Simulation summary

Within HSE06 hybrid DFT, ordered BaTa0.5Nb0.5O3 in Fm-3m (remark: doubtful: it includes the strain energy of another functional's geometry) is found to have a BaNbO3–BaTaO3 mixing energy (Pm-3m endmembers as reference) of -6.506 meV/atom.